| crystal | theory | remark | result |
|---|---|---|---|
| lanthanum oxytelluride (101) on top of red lead (110) | r2SCAN+rVV10 with HSE06 band edges | - | valence-band edge of La2O2Te above that of Pb3O4 1.50 eV; conduction-band edge of La2O2Te above that of Pb3O4 2.37 eV |
| Pnma LaLuO3(100) on F-43m BAs(110) | r2SCAN+rVV10 with HSE06 band edges | - | valence-band edge of LaLuO3 above that of BAs -3.36 eV; conduction-band edge of LaLuO3 above that of BAs 1.44 eV |
| Pm-3m LaAlO3(110) on Pca21 Bi2MoO6(120) | r2SCAN+rVV10 with HSE06 band edges | - | valence-band edge of LaAlO3 above that of Bi2MoO6 -0.35 eV; conduction-band edge of LaAlO3 above that of Bi2MoO6 1.48 eV |
| lanthanum lutetium oxide (001) on top of lithium zinc nitride (110) | r2SCAN+rVV10 with HSE06 band edges | - | valence-band edge of LaLuO3 above that of LiZnN -2.01 eV; conduction-band edge of LaLuO3 above that of LiZnN 2.65 eV |
| orthorhombic strontium zirconate (010) on top of germanium(100) | r2SCAN+rVV10 with HSE06 band edges | this method missed its lab check | valence-band edge of SrZrO3 above that of Ge -3.36 eV; conduction-band edge of SrZrO3 above that of Ge 1.27 eV |
| cubic germanium telluride (100) on top of palladium diselenide (001) | r2SCAN+rVV10 with HSE06 band edges | - | valence-band edge of GeTe above that of PdSe2 0.28 eV |
| lanthanum oxyorthosilicate (010) on top of CuBS2(110) | r2SCAN+rVV10 with HSE06 band edges | - | valence-band edge of La2SiO5 above that of CuBS2 -1.68 eV; conduction-band edge of La2SiO5 above that of CuBS2 1.82 eV |
| Ge2ON2(110) on top of BiGaO3(001) | r2SCAN+rVV10 with HSE06 band edges | - | valence-band edge of Ge2ON2 above that of BiGaO3 -0.19 eV; conduction-band edge of Ge2ON2 above that of BiGaO3 1.32 eV |
| cubic hafnium oxide (111) on top of bismuth selenide (0001) | r2SCAN+rVV10 with HSE06 band edges | - | valence-band edge of HfO2 above that of Bi2Se3 -1.85 eV |
| YAG(110) on top of cesium hexafluorogermanate (110) | r2SCAN+rVV10 with HSE06 band edges | - | valence-band edge of Y3Al5O12 above that of Cs2GeF6 3.32 eV; conduction-band edge of Y3Al5O12 above that of Cs2GeF6 0.77 eV |
| silver oxide (100) on top of silver thiophosphate (100) | r2SCAN+rVV10 with HSE06 band edges | - | valence-band edge of Ag2O above that of Ag3PS4 0.30 eV; conduction-band edge of Ag2O above that of Ag3PS4 -0.96 eV |
| F-43m ZnS(110) on P42/mnm SnO2(100) | r2SCAN+rVV10 with HSE06 band edges | - | valence-band edge of ZnS above that of SnO2 2.15 eV; conduction-band edge of ZnS above that of SnO2 2.70 eV |